Simulation summary

## outward diffusion of H at the Ru(10-10) surface, the most weakly bound atom of an adsorbed layer of 10.1 H atoms/nm² (7 per cell), with the others left on the surface, from its most stable site up to 2.15 Å deep to that on the surface
BEEF-vdW on rescaled rev-vdW-DF2 geometries results
remark: not checked against measurements
overall electronic energy barrier (w/o ZPVE): 0.14 eV